Calculated properties

Sc2GaN3 (I4/mmm), at 9 GPa by DFT-r2SCAN -> calculated E_g (direct) 0.833 eV
NaPS2 (Cc) by r2SCAN+D3(BJ) -> harmonic mean of the directional hole effective masses 1.129 m_e